DFT results

Within LAK on r²SCAN geometries, an In atom (bonded to 5 O; 3.47 Å from the defect) at an O vacancy holding two H (charge 0; as two H on metals; the missing O was bonded to 2 In and 1 Ga; nearest metals Ga at 1.8 Å, In at 2.3 Å, In at 2.4 Å, Ga at 3.2 Å and Ga at 3.4 Å) in amorphous InGaZnO4 of low density (5.24 g/cm³) (remark: such values missed their lab check, which had only other elements; a learned potential made the glass) is found to have a QCC C_Q for In-115 of 185 MHz.

An In atom (bonded to 5 O; 3.74 Å from the defect) at an O vacancy holding one H (charge -1; as H on metal; the missing O was bonded to 2 In and 1 Zn; nearest metals Ga at 1.1 Å, Zn at 1.8 Å, Zn at 2.0 Å, In at 3.3 Å and Zn at 3.4 Å) in amorphous In-Ga-Zn oxide (In:Ga:Zn = 3:1:1) was studied in LAK on r²SCAN geometries (remark: such values missed their lab check, which had only other elements; a learned potential made the glass; it may ionize in a larger cell; metals trap two of the electrons, and in HSE06 such forms are almost never as stable as charge +1), where its QCC C_Q for In-115 equals 301 MHz.